Si(OSiH3)3-CH3 + H2SO5 reaction in water (Si–C bond oxidation, low-k OSG cluster model), extra explicit H2O: 3, etchant: 1 M and preassociated, oxidation: multistep by ωB97M-V/C-PCM//B3LYP-D4 (remark: this method missed its lab check; probably too high, as this functional overestimates saddles with a long O-O bond) → ΔG‡(25 °C, largest rise from reactants or any earlier minimum) 171.7 kJ/mol, base-10 logarithm of the per-bond Eyring rate in s⁻¹ at 25 °C and a pre-associated etchant concentration of 1 mol L⁻¹ -17.3
aqueous HO2⁻ etch step that breaks the Hf-O bond of the HfO2 model cluster Hf(OH)3-OHf(OH)3 but not the etchant's O-O bond, 1 M etchant, 3 more waters treated explicitly, bond from the metal to the incoming group forms first by PBE0-D3(BJ)/SMD//B3LYP-D4 (remark: this method missed its lab check; the metal has fewer neighbors than in many solids, so may react far more easily than its film; the metal may hold too few waters; ωB97M-V's barriers on metals are below measured ones; forms with a further bridge, which can be much lower, were left out) → ΔG‡(25 °C, largest rise from reactants or any earlier minimum) 54.8 kJ/mol, log10 k (Eyring, per bond, k in s⁻¹, 25 °C, 1 M etchant) 3.2
the aqueous cleavage of the W-O bond of WO2(OH)-OWO2OH (a cluster model of WO3) by NH2OH (by its O), 3 further explicit waters, etchant at 1 mol/L, an alternative to the lowest path found, a path on which the metal first binds the new group by ωB97M-V/C-PCM//B3LYP-D4 (remark: this method missed its lab check; the metal has fewer neighbors than in many solids, so may react far more easily than its film; the metal may hold too few waters; ωB97M-V's barriers on metals are below measured ones; forms with a further bridge, which can be much lower, were left out) → ΔG‡(25 °C, largest rise from reactants or any earlier minimum) 113.3 kJ/mol
the aqueous cleavage of the Zn-O bond of Zn(OH)(H2O)2-OZn(OH)(H2O)2 (a cluster model of an oxide of In, Ga, Zn or Sn, such as IGZO or ITO) by oxalic acid, 3 further explicit waters, etchant at 1 mol/L, a path on which the metal first binds the new group by PBE0-D3(BJ)/SMD//B3LYP-D4 (remark: this method missed its lab check; the metal has fewer neighbors than in many solids, so may react far more easily than its film; the metal may hold too few waters; ωB97M-V's barriers on metals are below measured ones; forms with a further bridge, which can be much lower, were left out) → ΔG‡(25 °C, largest rise from reactants or any earlier minimum) 20.2 kJ/mol, log10 k (Eyring, per bond, k in s⁻¹, 25 °C, 1 M etchant) 9.3
wet-etch step in which H2SO4 in water breaks the In-O bond of the In2O3 cluster model In(OH)2(H2O)-OIn(OH)2(H2O), pathway with the new ligand coordinating to the metal first, 3 additional explicit waters, preformed etchant complex at 1 mol/L by ωB97M-V/C-PCM//B3LYP-D4 (remark: this method missed its lab check; the metal has fewer neighbors than in many solids, so may react far more easily than its film; the metal may hold too few waters; ωB97M-V's barriers on metals are below measured ones; forms with a further bridge, which can be much lower, were left out) → ΔG‡(25 °C, largest rise from reactants or any earlier minimum) 75.0 kJ/mol, base-10 logarithm of the per-bond Eyring rate in s⁻¹ at 25 °C and a pre-associated etchant concentration of 1 mol L⁻¹ -0.3
aqueous Si-Si cleavage reaction between NH3 and the Si(SiH3)(OH)2-SiH3 cluster model of silicon, with 3 extra explicit water molecules and 1 M etchant, via an associative route other than the lowest route identified by LC-ωPBE-D3(BJ)/SMD//B3LYP-D4 (remark: this method missed its lab check) → ΔG‡(25 °C, largest rise from reactants or any earlier minimum) 107.9 kJ/mol
the aqueous cleavage of the Si-N bond of Si(NH2)3-N(SiH3)2 (a cluster model of silicon nitride) by NH3, 3 further explicit waters, etchant at 1 mol/L, an alternative to the lowest path found, associative path by ωB97M-V/SMD//B3LYP-D4 (remark: this method missed its lab check; ωB97M-V's Si-N barriers are far below those from measured etch rates) → ΔG‡(25 °C, largest rise from reactants or any earlier minimum) 124.4 kJ/mol
H3PO4-assisted hydrolysis of the Si–O bond in Si(OH)3-OGa(OH)2(H2O) (gallium silicate cluster model) in aqueous solution, with 3 extra explicit water molecules and 1 M etchant, via an associative route other than the lowest route identified by r2SCAN-D4/SMD//B3LYP-D4 (remark: this method missed its lab check; the metal has fewer neighbors than in many solids, so may react far more easily than its film; the metal may hold too few waters; forms with a further bridge, which can be much lower, were left out) → ΔG‡(25 °C, largest rise from reactants or any earlier minimum) 77.6 kJ/mol
oxidation of SiH2(GeH3)–GeH3 (SiGe model cluster) at the Si–Ge bond by CH3COOOH(aq), one-step oxidation pathway at c_etchant = 1 M, model with 3 additional explicit H₂O by ωB97M-V/C-PCM//B3LYP-D4 (remark: this method missed its lab check; ωB97M-V's barriers for Ge and SiGe are far above those from measured etch rates) → ΔG‡(25 °C, largest rise from reactants or any earlier minimum) 136.0 kJ/mol, log10 k (Eyring, per bond, k in s⁻¹, 25 °C, 1 M etchant) -11.0
the aqueous oxidation of the Ge-Si bond of Ge(OSiH3)(SiH3)2-SiH3 (a cluster model of SiGe under its native oxide) by peracetic acid, 3 further explicit waters, etchant at 1 mol/L, multistep oxidation by PBE0-D3(BJ)/SMD//B3LYP-D4 (remark: this method missed its lab check; ωB97M-V's barriers for Ge and SiGe are far above those from measured etch rates) → ΔG‡(25 °C, largest rise from reactants or any earlier minimum) 78.4 kJ/mol, log10 k (Eyring, per bond, k in s⁻¹, 25 °C, 1 M etchant) -0.9
the aqueous cleavage of the Si-N bond of SiF3-NH2 (a cluster model of silicon nitride) by H3PO4, 3 further explicit waters, etchant at 1 mol/L, associative path by LC-ωPBE-D3(BJ)/SMD//B3LYP-D4 (remark: this method missed its lab check; another path, with a much lower barrier, may be taken instead; ωB97M-V's Si-N barriers are far below those from measured etch rates) → ΔG‡(25 °C, largest rise from reactants or any earlier minimum) 70.9 kJ/mol, log10 k (Eyring, per bond, k in s⁻¹, 25 °C, 1 M etchant) 0.4
aqueous cleavage of the Si-Cl bond of Si(OSiH3)(OH)2-Cl (a cluster model of SiO2 with leftover Cl) by water (helped by HF), 3 additional explicit water molecules, 1 M etchant, direct pathway without an adduct, not the lowest path found by DLPNO-CCSD(T)/CBS//B3LYP-D4 plus ωB97M-V/SMD solvation (remark: this method missed its lab check) → ΔG‡(25 °C, largest rise from reactants or any earlier minimum) 56.0 kJ/mol
cleavage of the Si-N bond in SiF3-NHSiH3 (a Si3N4 model cluster) by aqueous F⁻, 1 further explicit water, etchant at 1 mol/L, associative path by r2SCAN-D4/SMD//B3LYP-D4 (remark: this method missed its lab check; another path, with a much lower barrier, may be taken instead; with so few waters the separated reactants lie too high, so the etchant seems too reactive; ωB97M-V's Si-N barriers are far below those from measured etch rates) → ΔG‡(25 °C, largest rise from reactants or any earlier minimum) 59.6 kJ/mol, log10 k (Eyring, per bond, k in s⁻¹, 25 °C, 1 M etchant) 2.4
the aqueous cleavage of the Si-N bond of Si(CH3)2(NH2)-NHSiH3 (a cluster model of SiCN) by water (helped by H3PO4), 3 further explicit waters, etchant at 1 mol/L, associative path by ωB97M-V/C-PCM//B3LYP-D4 (remark: this method missed its lab check; ωB97M-V's Si-N barriers are far below those from measured etch rates) → ΔG‡(25 °C, largest rise from reactants or any earlier minimum) 49.7 kJ/mol, log10 k (Eyring, per bond, k in s⁻¹, 25 °C, 1 M etchant) 4.1
Cl⁻-mediated splitting of In(OH)2(H2O)-OIn(OH)2(H2O) (In2O3 model cluster) at its In–O bond under aqueous conditions, 1 M etchant, 3 more waters treated explicitly, bond from the metal to the incoming group forms first by r2SCAN-D4/SMD//B3LYP-D4 (remark: this method missed its lab check; the metal has fewer neighbors than in many solids, so may react far more easily than its film; the metal may hold too few waters; ωB97M-V's barriers on metals are below measured ones; forms with a further bridge, which can be much lower, were left out) → ΔG‡(25 °C, largest rise from reactants or any earlier minimum) 47.1 kJ/mol, log10 k (Eyring, per bond, k in s⁻¹, 25 °C, 1 M etchant) 4.5
the aqueous oxidation of the Si-Si bond of SiF3-SiH3 (a cluster model of silicon) by peracetic acid, 3 further explicit waters, etchant at 1 mol/L, multistep oxidation by ωB97M-V/C-PCM//B3LYP-D4 (remark: this method missed its lab check) → ΔG‡(25 °C, largest rise from reactants or any earlier minimum) 63.3 kJ/mol, log10 k (Eyring, per bond, k in s⁻¹, 25 °C, 1 M etchant) 1.7
aqueous cleavage of the Si-N bond of Si(OH)-NH at a corner of the cage Si4(NH)6, whose other corners bear H (a cluster model of silicon nitride) by water, model with 3 extra explicit waters, reacting directly in pure water without forming an adduct by ωB97M-V/SMD//B3LYP-D4 (remark: this method missed its lab check; ωB97M-V's Si-N barriers are far below those from measured etch rates) → ΔG‡(25 °C, largest rise from reactants or any earlier minimum) 57.5 kJ/mol, log10(k_Eyring/s⁻¹) per bond at 25 °C in pure water 2.7
oxidation of the Ge–Ge bond in the Ge model cluster GeHF2-GeH3 by aqueous H2O2, 1 M etchant, +3 explicit H2O, multi-step oxidation by ωB97M-V/C-PCM//B3LYP-D4 (remark: this method missed its lab check; ωB97M-V's barriers for Ge and SiGe are far above those from measured etch rates) → ΔG‡(25 °C, largest rise from reactants or any earlier minimum) 112.5 kJ/mol, log10 k (Eyring, per bond, k in s⁻¹, 25 °C, 1 M etchant) -6.9
aqueous cleavage of the Si-F bond of Si(OSiH3)(OH)2-F (a cluster model of fluorinated SiO2) by water, +3 explicit H2O, pure H2O, associative by LC-ωPBE-D3(BJ)/SMD//B3LYP-D4 (remark: this method missed its lab check) → ΔG‡(25 °C, largest rise from reactants or any earlier minimum) 73.6 kJ/mol, log10(k_Eyring/s⁻¹) per bond at 25 °C in pure water -0.1
Sn–O bond cleavage in Sn(CH3)(OH)2-OSn(OH)2CH3 (tin-oxo photoresist cluster model) by NH3 in aqueous solution, 1 M etchant, 3 more waters treated explicitly, bond from the metal to the incoming group forms first by PBE0-D3(BJ)/SMD//B3LYP-D4 (remark: this method missed its lab check; the metal has fewer neighbors than in many solids, so may react far more easily than its film; the metal may hold too few waters; ωB97M-V's barriers on metals are below measured ones; forms with a further bridge, which can be much lower, were left out) → ΔG‡(25 °C, largest rise from reactants or any earlier minimum) 26.4 kJ/mol, log10 k (Eyring, per bond, k in s⁻¹, 25 °C, 1 M etchant) 8.2
Si-N bond breaking by 2 HF (aqueous, Si3N4 cluster model Si(OH)3-N(SiH3)2), extra explicit H2O: 3, etchant: 1 mol/L, preassociated, mechanism: associative, path: alternative to lowest found by PBE0-D3(BJ)/SMD//B3LYP-D4 (remark: this method missed its lab check; ωB97M-V's Si-N barriers are far below those from measured etch rates) → ΔG‡(25 °C, largest rise from reactants or any earlier minimum) 74.2 kJ/mol
cleavage of the SiF-Si backbond by HF2⁻ in water at a corner of the H-capped Si10 cage model of Si(111), 3 added explicit waters, c(etchant) = 1 mol/L, along the associative path by r2SCAN-D4/SMD//B3LYP-D4 (remark: this method missed its lab check) → ΔG‡(25 °C, largest rise from reactants or any earlier minimum) 80.7 kJ/mol, log10 k (Eyring, per bond, k in s⁻¹, 25 °C, 1 M etchant) -1.4
silicon nitride wet-etch step in which water, aided by H3PO4, cleaves the Si-N bond of the model cluster Si(NH2)2(OH)-NHSiH3 in aqueous solution, 3 added explicit waters, c(etchant) = 1 mol/L, along the associative path by ωB97M-V/SMD//B3LYP-D4 (remark: this method missed its lab check; probably overstates the barrier, as another protonated group would leave first; ωB97M-V's Si-N barriers are far below those from measured etch rates) → ΔG‡(25 °C, largest rise from reactants or any earlier minimum) 47.5 kJ/mol, log10 k (Eyring, per bond, k in s⁻¹, 25 °C, 1 M etchant) 4.5
the aqueous cleavage of the Si-O bond of Si(OH)2F-OSi(OH)3 (a cluster model of SiO2) by H3PO4, 3 further explicit waters, etchant at 1 mol/L, an alternative to the lowest path found, associative path by ωB97M-V/C-PCM//B3LYP-D4 (remark: this method missed its lab check) → ΔG‡(25 °C, largest rise from reactants or any earlier minimum) 69.7 kJ/mol
wet-etch step in which HCl in water breaks the Si-O bond of the SiO2 cluster model Si(OSiH3)(OH)2-OSiH3, extra explicit H2O: 3, etchant: 1 mol/L, preassociated, mechanism: associative by PBE0-D3(BJ)/SMD//B3LYP-D4 (remark: this method missed its lab check) → ΔG‡(25 °C, largest rise from reactants or any earlier minimum) 93.3 kJ/mol, base-10 logarithm of the per-bond Eyring rate in s⁻¹ at 25 °C and a pre-associated etchant concentration of 1 mol L⁻¹ -3.6
wet-etch step in which H3PO4 in water breaks the Al-Sb bond of the AlSb cluster model Al(OH)2(H2O)-SbH2, 1 M etchant, 3 more waters treated explicitly, bond from the metal to the incoming group forms first by r2SCAN-D4/SMD//B3LYP-D4 (remark: this method missed its lab check; the metal has fewer neighbors than in many solids, so may react far more easily than its film; the metal may hold too few waters; ωB97M-V's barriers on metals are below measured ones) → ΔG‡(25 °C, largest rise from reactants or any earlier minimum) 37.9 kJ/mol, log10 k (Eyring, per bond, k in s⁻¹, 25 °C, 1 M etchant) 6.1
wet-etch step in which H3PO4 in water breaks the Si-N bond of the SiCN cluster model Si(OH)3-NHSi(CH3)3, 3 added explicit waters, c(etchant) = 1 mol/L, along the associative path by ωB97M-V/SMD//B3LYP-D4 (remark: this method missed its lab check; ωB97M-V's Si-N barriers are far below those from measured etch rates) → ΔG‡(25 °C, largest rise from reactants or any earlier minimum) 21.8 kJ/mol, log10 k (Eyring, per bond, k in s⁻¹, 25 °C, 1 M etchant) 9.0, log_10 of the second-order transition-state theory rate constant per bond in M⁻¹ s⁻¹ (25 °C, dilute limit) 9.7
rupture of the Si–N bond of Si(NH2)3-N(SiH3)2 (a model cluster for silicon nitride) by a water molecule with the aid of ethane-1,2-diamine in aqueous solution, 3 added explicit waters, c(etchant) = 1 mol/L, along the associative path by ωB97M-V/SMD//B3LYP-D4 (remark: this method missed its lab check; probably overstates the barrier, as another protonated group would leave first; ωB97M-V's Si-N barriers are far below those from measured etch rates) → Δ‡G at 25 °C (greatest increase from the reactants or any preceding local minimum, counting those off the path) 88.8 kJ/mol, log10 k (Eyring, per bond, k in s⁻¹, 25 °C, 1 M etchant) -2.8, log_10 of the second-order transition-state theory rate constant per bond in M⁻¹ s⁻¹ (25 °C, dilute limit) -1.1
aqueous cleavage of the Si-O bond of Si(OH)3-OSiH3 (a cluster model of SiO2) by water (helped by NH4⁺), with 3 extra explicit water molecules and 1 M etchant, via an associative route other than the lowest route identified by ωB97M-V/SMD//B3LYP-D4 (remark: this method missed its lab check) → ΔG‡(25 °C, largest rise from reactants or any earlier minimum) 86.5 kJ/mol
wet-etch step in which aqueous HF2⁻ cleaves the Si-Si dimer bond of Si(OH)-Si on the H-capped nine-atom Si(100) cage representing silicon, 3 added explicit waters, c(etchant) = 1 mol/L, along the associative path by ωB97M-V/SMD//B3LYP-D4 (remark: this method missed its lab check) → ΔG‡(25 °C, largest rise from reactants or any earlier minimum) 49.8 kJ/mol, log10 k (Eyring, per bond, k in s⁻¹, 25 °C, 1 M etchant) 4.1, log_10 of the second-order transition-state theory rate constant per bond in M⁻¹ s⁻¹ (25 °C, dilute limit) 4.1
F⁻-mediated splitting of Si(CH3)2(NH2)-NHSiH3 (SiCN model cluster) at its Si–N bond under aqueous conditions, 3 added explicit waters, c(etchant) = 1 mol/L, along the associative path by r2SCAN-D4/SMD//B3LYP-D4 (remark: this method missed its lab check; ωB97M-V's Si-N barriers are far below those from measured etch rates) → ΔG‡(25 °C, largest rise from reactants or any earlier minimum) 84.2 kJ/mol, log10 k (Eyring, per bond, k in s⁻¹, 25 °C, 1 M etchant) -2.0
aqueous cleavage of the P-O bond of [P(O)(OH)2-OP(O)2(OH)]⁻ by water, 3 further explicit waters, in pure water, an alternative to the lowest path found, dissociative path by ωB97M-V/C-PCM//B3LYP-D4 (remark: this method missed its lab check; rough, as a constrained structure stands in for a saddle) → ΔG‡(25 °C, largest rise from reactants or any earlier minimum) 126.0 kJ/mol